Compound & Symmetry & System & Method & Calculated bandgap energy [eV] \\
\hline
alpha-Zn$_{2}$V$_{2}$O$_{7}$ & - & at 3 gigapascals & DFT-PBEsol & 2.2 \\
C$_{6}$H$_{4}$ClNO & P2$_{1}$ & at 0.5 gigapascals & HSE06+D3(BJ) & 2.6 \\